At the HSE06 on r2SCAN geometries level, an O atom (bonded to 3 Ga; 3.15 Å from the defect) at an O vacancy (charge +2; the missing O was bonded to 2 In and 1 Ga; nearest metals In at 2.3 Å, Ga at 2.7 Å, In at 2.8 Å, Ga at 3.1 Å and Ga at 3.3 Å) in amorphous In-Ga-Zn-O (In:Ga:Zn = 1:4:1) (remark: such values missed their lab check; a learned potential made the glass) shows a ¹⁷O NMR quadrupolar coupling parameter C_Q of 6.47 MHz.

At the LAK on r2SCAN geometries level, an O atom (bonded to 1 In and 3 Zn at 1.96 to 2.22 Å) in amorphous In-Ga-Zn-O (In:Ga:Zn = 5:1:6) (defect-free, quenched sample 7) (remark: such values missed their lab check; a learned potential made the glass) shows a ¹⁷O NMR quadrupolar coupling parameter C_Q of 2.01 MHz.

At the LAK on r2SCAN geometries level, an O atom (bonded to 4 In at 2.09 to 2.27 Å) in amorphous In-Ga-Zn oxide (In:Ga:Zn = 4:1:1) (defect-free, quenched sample 7) (remark: such values missed their lab check; a learned potential made the glass) shows a ¹⁷O NMR quadrupolar coupling parameter C_Q of -1.42 MHz.

At the LAK on r2SCAN geometries level, an O atom (bonded to 2 Ga and 1 Zn; 2.92 Å from the defect) at an O vacancy holding one H (charge -1; as H on metal; the missing O was bonded to 3 Ga; nearest metals Ga at 1.9 Å, Ga at 2.0 Å, Ga at 2.5 Å, Ga at 2.9 Å and Zn at 3.0 Å) in amorphous Ga-Zn oxide (Ga:Zn = 5:1) (remark: such values missed their lab check; a learned potential made the glass; metals trap two of the electrons; includes a lasting rearrangement of the glass) shows a ¹⁷O NMR quadrupolar coupling parameter C_Q of 2.78 MHz.